Simulation summary

[HSE06 on r²SCAN geometries] a-InGaZnO (In:Ga:Zn = 3:2:1), Ga atom (bonded to 4 O; 2.44 Å from the defect) at interstitial H (charge -1; as a hydroxyl; nearest metals Ga at 2.4 Å, In at 2.8 Å, In at 3.0 Å, In at 3.2 Å and Ga at 3.2 Å) (remark: such values missed their lab check; a learned potential made the glass; it may ionize in a larger cell; metals trap two of the electrons, and in HSE06 such forms are almost never as stable as charge +1; includes a lasting rearrangement of the glass): ⁷¹Ga C_Q = 22.4 MHz
[r2SCAN meta-GGA] a-InGaZnO (In:Ga:Zn = 2:3:1), Ga atom (bonded to 5 O; 3.35 Å from the defect) at interstitial H (charge +1; as a hydroxyl; nearest metals Zn at 2.5 Å, In at 2.7 Å, Zn at 2.7 Å, In at 2.8 Å and Ga at 3.1 Å) (remark: such values missed their lab check; a learned potential made the glass; includes a lasting rearrangement of the glass): ⁷¹Ga C_Q = -12.6 MHz, quadrupolar asymmetry = 0.51
[r2SCAN meta-GGA] amorphous Ga2O3, Ga atom (bonded to 4 O; 3.40 Å from the defect) at an O vacancy holding one H (charge +1; as H on metal; the missing O was bonded to 3 Ga; nearest metals Ga at 1.9 Å, Ga at 2.2 Å, Ga at 2.6 Å, Ga at 2.7 Å and Ga at 2.9 Å) (remark: such values missed their lab check; a learned potential made the glass): ⁷¹Ga C_Q = 18.0 MHz, quadrupolar asymmetry = 0.70
[LAK on r²SCAN geometries] a-InGaZnO (In:Ga:Zn = 1:4:1), Ga atom (bonded to 4 O; 2.54 Å from the defect) at an O vacancy holding two H (charge +2; as one H on metal and a hydroxyl; the missing O was bonded to 3 Ga; nearest metals Ga at 1.5 Å, Zn at 2.9 Å, Ga at 3.0 Å, Ga at 3.0 Å and Ga at 3.0 Å) (remark: such values missed their lab check; a learned potential made the glass; includes a lasting rearrangement of the glass): ⁷¹Ga C_Q = 33.3 MHz
[HSE06 on r²SCAN geometries] amorphous gallium-zinc oxide (5:1 Ga:Zn), Ga atom (bonded to 4 O; 3.70 Å from the defect) at interstitial H (charge -1; as a hydroxyl; nearest metals Ga at 2.4 Å, Ga at 2.5 Å, Ga at 2.6 Å, Ga at 2.6 Å and Ga at 2.9 Å) (remark: such values missed their lab check; a learned potential made the glass; metals trap two of the electrons; includes a lasting rearrangement of the glass): ⁷¹Ga C_Q = 22.5 MHz
[LAK on r²SCAN geometries] amorphous indium-gallium oxide (1:5 In:Ga), Ga atom (bonded to 4 O; 2.96 Å from the defect) at an O vacancy holding one H (charge -1; as H on metal; the missing O was bonded to 1 In and 2 Ga; nearest metals Ga at 1.7 Å, In at 1.9 Å, Ga at 2.1 Å, Ga at 3.1 Å and Ga at 3.6 Å) (remark: such values missed their lab check; a learned potential made the glass; metals trap two of the electrons, and in HSE06 such forms are almost never as stable as charge +1; the sign means little, as η is near 1): ⁷¹Ga C_Q = 15.3 MHz
[LAK on r²SCAN geometries] amorphous In-Ga-Zn oxide (In:Ga:Zn = 3:1:1), Ga atom (bonded to 4 O at 1.81 to 1.86 Å), defect-free, quenched sample 8 (remark: such values missed their lab check; a learned potential made the glass; the sign means little, as η is near 1): ⁷¹Ga C_Q = 11.4 MHz
[LAK on r²SCAN geometries] amorphous gallium-zinc oxide (1:2 Ga:Zn), Ga atom (bonded to 4 O; 2.45 Å from the defect) at interstitial H (charge +1; as a hydroxyl; nearest metals Ga at 2.5 Å, Zn at 2.5 Å, Zn at 2.8 Å, Ga at 3.0 Å and Zn at 3.3 Å) (remark: such values missed their lab check; a learned potential made the glass; includes a lasting rearrangement of the glass): ⁷¹Ga C_Q = -15.7 MHz
[HSE06 on r²SCAN geometries] amorphous gallium-zinc oxide (2:1 Ga:Zn), Ga atom (bonded to 4 O; 2.99 Å from the defect) at interstitial H (charge -1; as a hydroxyl; nearest metals Ga at 2.5 Å, Zn at 2.5 Å, Zn at 2.5 Å, Ga at 3.0 Å and Ga at 3.0 Å) (remark: such values missed their lab check; a learned potential made the glass; metals trap two of the electrons; includes a lasting rearrangement of the glass): ⁷¹Ga C_Q = -17.1 MHz
[LAK on r²SCAN geometries] amorphous gallium-zinc oxide (1:1 Ga:Zn), Ga atom (bonded to 4 O; 2.71 Å from the defect) at interstitial H (charge +1; as a hydroxyl; nearest metals Ga at 2.4 Å, Zn at 2.4 Å, Ga at 2.7 Å, Ga at 2.7 Å and Zn at 2.9 Å) (remark: such values missed their lab check; a learned potential made the glass; includes a lasting rearrangement of the glass): ⁷¹Ga C_Q = 13.5 MHz
[r2SCAN meta-GGA] a-InGaZnO (In:Ga:Zn = 1:3:2), Ga atom (bonded to 4 O; 2.78 Å from the defect) at interstitial H (charge +1; as a hydroxyl; nearest metals Zn at 2.3 Å, In at 2.6 Å, Ga at 2.8 Å, Zn at 2.9 Å and Ga at 2.9 Å) (remark: such values missed their lab check; a learned potential made the glass; includes a lasting rearrangement of the glass): ⁷¹Ga C_Q = 12.6 MHz, quadrupolar asymmetry = 0.56
[r2SCAN meta-GGA] amorphous indium-gallium oxide (1:1 In:Ga), Ga atom (neighbours O at 1.84, 1.88 and 1.90 Å; H at 1.54 Å; nearest metal In at 3.02 Å; 1.54 Å from the defect) at an O vacancy with one H 3.7 Å away (charge -1; as H on metal; the missing O was bonded to 1 In and 2 Ga; the metals nearest to the vacant site are In at 1.5 Å, In at 2.0 Å, In at 2.4 Å, In at 3.3 Å and Ga at 3.3 Å) (remark: such values missed their lab check; a learned potential made the glass; it may ionize in a larger cell; metals trap two of the electrons, and in HSE06 such forms are almost never as stable as charge +1): ⁷¹Ga C_Q = -31.8 MHz, quadrupolar asymmetry = 0.09
[HSE06 on r²SCAN geometries] amorphous indium-gallium oxide (1:2 In:Ga), Ga atom (bonded to 5 O; 2.63 Å from the defect) at an O vacancy (charge 0; the missing O was bonded to 2 Ga; nearest metals Ga at 1.6 Å, Ga at 1.7 Å, Ga at 2.6 Å, In at 3.3 Å and In at 3.5 Å) (remark: such values missed their lab check; a learned potential made the glass): ⁷¹Ga C_Q = 17.7 MHz
[r2SCAN meta-GGA] amorphous In-Ga-Zn oxide (In:Ga:Zn = 4:1:1), Ga atom (bonded to 4 O; 3.01 Å from the defect) at an O vacancy holding one H (charge +1; as H on metal; the missing O was bonded to 4 In; nearest metals In at 2.1 Å, In at 2.3 Å, In at 2.5 Å, In at 2.6 Å and Ga at 3.3 Å) (remark: such values missed their lab check; a learned potential made the glass): ⁷¹Ga C_Q = 13.4 MHz, quadrupolar asymmetry = 0.47
[LAK on r²SCAN geometries] amorphous indium-gallium oxide (3:1 In:Ga), Ga atom (bonded to 5 O; 3.69 Å from the defect) at an O vacancy (charge 0; the missing O was bonded to 2 In and 1 Ga; nearest metals In at 1.6 Å, Ga at 1.6 Å, In at 2.3 Å, In at 3.2 Å and Ga at 3.5 Å) (remark: such values missed their lab check; a learned potential made the glass): ⁷¹Ga C_Q = 12.1 MHz
[r2SCAN meta-GGA] a-InGaZnO (In:Ga:Zn = 1:1:2), Ga atom (bonded to 4 O; 3.58 Å from the defect) at interstitial H (charge -1; as H on metal; nearest metals Zn at 1.7 Å, Ga at 1.7 Å, Zn at 2.6 Å, Ga at 3.2 Å and In at 3.3 Å) (remark: such values missed their lab check; a learned potential made the glass; usually not the lowest form at this charge; includes a lasting rearrangement of the glass; the sign means little, as η is near 1): ⁷¹Ga C_Q = 15.9 MHz, quadrupolar asymmetry = 1